Compound; Case; Functional; Remark; Core-level C 1s binding-energy shift (relative to C bonded to 2 H, O and C in gaseous Hf(OEt)4) [eV]
SiO2 (amorphous, 4.1 surface OH per nm²); "C atom (in C8H20HfO4; bonded to 2 H, O and C; C-O 1.41 Å, C-C 1.52 Å; one of 3 alike) of reacted Hf(OEt)4 (split into C6H15HfO3 (on O) and C2H5O (on Si)), adsorption density 0.34 nm⁻²"; PBEsol ΔSCF on r²SCAN+rVV10 geometries; "not checked against measurements; one small patch, and a learned potential made the glass; the surface is metastable, as it has a lower form; other products may be lower"; -0.45